Simulation summary

At the r2SCAN molecular dynamics level, the N primary knock-on atom (PKA) in BN (hexagonal BN structure, atom with 3 B neighbours, 192 atoms at 0 K, lattice from r2SCAN+rVV10, recoil direction [-0.1 -0.52 0.62 1] (77° from a bond), passing 1.2 Å from the B atom 3.0 Å along the path, one run with a 24.8 eV recoil) shows a kinetic energy of the primary knock-on atom at 25.64 fs of 3.01 eV, a kinetic energy of the primary knock-on atom at 38.74 fs of 2.09 eV, a kinetic energy of the primary knock-on atom at 58.81 fs of 0.33 eV, a kinetic energy of the primary knock-on atom at 88.11 fs of 0.51 eV and a kinetic energy of the primary knock-on atom at 130.6 fs of 0.31 eV.